DFT results

the wolframite InNbO4(010)/rock-salt KI(100) interface was studied in r²SCAN+rVV10 with HSE06 band edges, where its valence band discontinuity ΔEv (positive if higher in InNbO4) equals -0.832 eV and its conduction band discontinuity ΔEc (positive if higher in InNbO4) equals -0.675 eV.